With r2SCAN+rVV10, we obtain for non-polar orthorhombic (Pbcn) Hf0.5Zr0.5O2 with Si on 3.12% of the cation sites and Ce on 3.12% of the cation sites (stress-free, one quasi-random Hf15Zr15SiCeO64 cell) an effective coordination number of cerium of 5.8, a mean bond length of cerium atoms of 2.217 Å, an effective coordination number of oxygen of 2.8 and a mean bond length of oxygen atoms of 2.075 Å.